Ag_2 on bare Si(100)-p(2×2) featuring buckled surface dimers, no passivation, lowest form found, unreacted with the surface by HSE06+D3(BJ)//r2SCAN+rVV10 (remark: the same calculation in r2SCAN+rVV10 missed its lab check; may include a change of the surface itself; the program warned about an electronic state) -> binding energy per atom relative to isolated adatoms (positive = bound) 0.07 eV, energy to remove one atom from the cluster as an isolated adatom 0.15 eV, E$_{b}$/n relative to isolated gas-phase atoms (positive = bound) 2.62 eV
gas-phase ligand exchange Ni(CH2CHCH2)Cp + SiH3N(CH3)2 → Ni(N(CH3)2)Cp + SiH3CH2CHCH2 by PBE0-D3(BJ)//ωB97X-D3(BJ) (remark: not checked against measurements) -> enthalpy of reaction at 298 K 79.2 kJ mol⁻¹
clean W(110) surface, HfCl4 adsorbed, 1.13 nm² cell by optB88-vdW//r2SCAN+rVV10 (remark: not checked against measurements) -> molecular ΔE$_{ads}$ (negative for binding) -2.70 eV
a-InGaZnO (In:Ga:Zn = 5:1:3), O atom (neighbours Zn at 1.98 Å (which has 4 O), Zn at 2.02 Å (5 O), In at 2.14 Å (6 O), In at 2.28 Å (5 O); 2.56 Å from the defect) at interstitial H (charge -1; as H on metal; nearest metals In at 1.8 Å, Zn at 1.9 Å, In at 2.7 Å, Zn at 2.8 Å and Zn at 3.6 Å) by r2SCAN ΔSCF (remark: not checked against measurements; a learned potential made the glass; usually not the lowest form at this charge; without the cell's charged background, about 0.2 eV higher per unit of positive charge) -> O 1s core-level binding energy shift relative to the O average in the defect-free film -0.64 eV
amorphous In-Ga-Zn oxide (In:Ga:Zn = 2:1:2), O atom (bonded to 3 In; 3.23 Å from the defect) at an O vacancy holding one H (charge -1; as H on metal; the missing O was bonded to 2 In, 1 Ga and 1 Zn; nearest metals Zn at 1.9 Å, In at 2.0 Å, In at 2.5 Å, Ga at 2.6 Å and Zn at 3.2 Å) by HSE06 on r2SCAN geometries (remark: such values missed their lab check; a learned potential made the glass; metals trap two of the electrons, and in HSE06 such forms are almost never as stable as charge +1) -> NQCC C_Q for ¹⁷O 5.53 MHz
iPrOH adsorbed on bare Rh(111), coverage 1.01 per nm², intact by vdW-DF2 -> minimum O-Rh distance between adsorbate O and surface Rh 2.36 Å
Cl in place of one Mo atom 2.1 Å below the Mo(110) surface by r2SCAN+rVV10 on rescaled rev-vdW-DF2 geometries (remark: the same calculation in rev-vdW-DF2 missed its lab check on pure metals) -> ΔE for host + HCl(g) → host with Cl replacing one Mo + ½ H$_{2}$(g) + Mo(s) 4.03 eV, segregation energy E$_{seg}$ with respect to the same type of site at a depth of 4.4 Å (negative if this site is favoured) 0.04 eV
hexagonal InN [No. 186], (0001) I2 intrinsic stacking fault, with 2×10²⁰ free holes per cm³ by PBEsol on r2SCAN geometries (remark: not checked against measurements) -> fault energy per unit area 67.8 mJ/m²
oxygen vacancy with incorporated sulfur near the interface of amorphous SiO$_{2}$ on amorphous InGaZnO$_{4}$, model 2, 2.3 Å into the amorphous InGaZnO4 from interface 1 by HISS (remark: one site in one model; a metastable level in HSE06; the glass itself may hold the carrier; the same calculation in HSE06 missed its lab check) -> +1/0 trap level above the valence band edge of amorphous InGaZnO$_{4}$ 0.75 eV
hydroxylated wurtzite ZnO(0001) bearing 5.6 μ-OH per nm², after Br replaced 5.5 OH per nm², 1.08 nm² cell by r2SCAN+rVV10 (remark: the polar slab has an unscreened field) -> vacuum level shift relative to the unmodified surface, referenced to the electrostatic potential deep in the slab 2.97 eV
a-InGaZnO (In:Ga:Zn = 3:1:1), O atom (neighbours Ga at 1.86 Å (which has 4 O), Ga at 2.06 Å (4 O), In at 2.18 Å (6 O), In at 2.33 Å (6 O); 2.35 Å from the defect) at an O vacancy (charge 0; the missing O was bonded to 1 In and 2 Ga; nearest metals Ga at 1.6 Å, In at 1.7 Å, Ga at 2.4 Å, Zn at 2.6 Å and In at 3.4 Å), 1 eV broadening, energy scale calibrated to ZnO's measured peak by r2SCAN with a full core hole (remark: not checked against measurements; a learned potential made the glass) -> O K-edge σ$_{abs}$ at peak 1 of 2 1.21 Mb, O K-edge XAS peak cross-section (peak 2 of 2) 1.03 Mb
the reaction SiCl3CH3* → SiCl2CH3* + Cl* on Ru/Si-terminated CsCl-type RuSi(110) by harmonic transition-state theory on RPBE//rev-vdW-DF2 (remark: DFT didn't follow the whole path; the reactant is unbound in this method, so this means little) -> log10 of the forward rate constant in s⁻¹ at 200 °C 2.1, log10 of the forward rate constant in s⁻¹ at 300 °C 3.8, log10 of the forward rate constant in s⁻¹ at 400 °C 5.0
the gas-phase dissociative electron attachment e⁻ + CHFClI → CFClI + H⁻ by CCSD(T)//ωB97X-D3(BJ) (remark: not checked against measurements) -> thermodynamic threshold (T = 0 K) 3.34 eV
scission of surface-bound CHCC(O)CHCCC into surface-bound CHCC(O)CHC and C2 on Ir(211) by r2SCAN+rVV10//rev-vdW-DF2 (remark: the same calculation in rev-vdW-DF2 missed its lab check) -> E$_{TS}$ − E$_{IS}$, with the adsorbed reactant as initial state 1.05 eV
a-SiO$_{2}$ with 4.1 surface OH sites per nm², band of the symmetric Si-Cl stretch of Cl bonded to Si (mixed with the motion of the slab's own bonds; skeletal bend at Si bonded to three Cl and O; one mode per cell) at the reacting site before the step O-H* + O-SiCl3* → (O)2SiCl2* + HCl (earlier: SiCl4 binds at O-H and loses Cl as HCl), 1.5 nm² cell by rev-vdW-DF2 (remark: such values missed their lab check in r2SCAN+rVV10; one small patch, and a learned potential made the glass; less sure, as it couples to atoms that were held) -> ν̃_harm 439 cm^-1
the reaction AlBrCl2* → AlCl2* + Br* on Al-terminated Al3Ta(110) by RPBE//rev-vdW-DF2 (remark: this method puts whole depositions too far uphill) -> surface reaction energy ΔE, each adsorbate in its own cell 0.30 eV
nonpolar Pbcn phase of HfO$_{2}$ with 6.25% cation-site Y and 3.12% anion-site F substitution, stress-free, one quasi-random Hf30Y2O62F2 cell by r²SCAN (remark: not checked against measurements) -> pseudocubic short-axis length 4.932 Å, median of the three pseudocubic lattice parameters 5.241 Å, longest pseudocubic lattice constant 5.744 Å
a free-standing (100) film of 4 cation layers cut from α-PbO2-type (Pbcn) TiO2, indexed on a 4.5 × 5.5 × 4.9 Å cell, bare by LDA on r2SCAN+rVV10 geometries (remark: not checked against measurements; these methods wrongly put other TiO2 phases below rutile) -> relative energy with respect to the bulk rutile phase (P42/mnm) 601.1 meV per cation, relative energy of the corresponding bulk phase (bulk rutile, P42/mnm, taken as zero) -28.2 meV per cation
hexagonal CdS [No. 186], (0001) I2 intrinsic stacking fault, under 2% compressive biaxial strain in the plane, repeated every 48 Å by HSE06 on r2SCAN geometries (remark: not checked against measurements) -> calculated decrease in band gap 0.013 eV, ΔE$_{VBM}$ (E$_{VBM}$ minus that of the perfect crystal) 0.003 eV, E$_{CBM}$ − E$_{CBM}$(perfect crystal) -0.011 eV, calculated bandgap of the fault-free crystal 2.153 eV
Cu-site P at the symmetric tilt grain boundary with (112) boundary plane and [1$\bar{1}$0] tilt axis in θ-CuAl$_{2}$, substituting on the most compressed Cu site, one solute atom per 0.83 nm² by r²SCAN (remark: not checked against measurements) -> solute segregation energy, referenced to a substitutional site in bulk CuAl$_{2}$ (negative values favour segregation) 0.39 eV
product complex (PC) for the silylation Hf(CH$_{3}$O)$_{4}$(g) + SiH$_{4}$(g) → Hf(CH$_{3}$O)$_{3}$(SiH$_{3}$)(g) + CH$_{3}$OH(g), singlet by ωB97X-D3(BJ) -> r_H–O (bond formed during the reaction) 0.97 Å, H–O Mayer BO (bond made in the reaction) 0.93
hexagonal SiC [No. 186], (4,3) SF on the (0001) plane, 6H polytype, Zhdanov numbers counted towards the Si face by HSE06 on r2SCAN geometries -> −eΔφ across the fault, going toward the cation face (φ = electrostatic potential) -0.046 eV
a-Al$_{2}$O$_{3}$ slab with 7.2 surface OH per nm², reaction O-H* + Ru(C6H6)(chd) → O-Ru(C6H6)(chd·H)* (Ru(C6H6)(chd) = (benzene)(1,3-cyclohexadiene)ruthenium), 1.11 nm² cell, gas at 10 Pa by transition-state theory on r2SCAN+rVV10 (remark: this method missed its lab check on sticking probabilities; a lower path may exist; includes a surface proton's move; one patch of a glass that a learned potential made; other bonds change too; the product can fall back, so it assumes a further step that takes 1 s; the slab has a lower form) -> log10 of the net turnover frequency in s⁻¹ at 150 °C, neglecting competing reactions -6.0, log10 of the net turnover frequency in s⁻¹ at 250 °C, neglecting competing reactions -7.8, log10 of the net turnover frequency in s⁻¹ at 350 °C, neglecting competing reactions -9.0, log10 of the net turnover frequency in s⁻¹ at 450 °C, neglecting competing reactions -9.8
the gas-phase dissociative ionization e⁻ + IrI(CO)3 → Ir(CO)3⁺ + I + 2 e⁻ by ωB97M-V//ωB97X-D3(BJ) (remark: not checked against measurements) -> thermodynamic threshold (T = 0 K) 10.50 eV